First-principles data

| Compound | Symmetry | Case | Functional | Ionization potential (IP) [eV] |
|---|---|---|---|---|
| rhombohedral ordered Mg₀.₅Cd₀.₂₅Zn₀.₂₅O(11-20) surface | #160 | 7.8 Å film | PBE+D3(BJ) | 5.67 |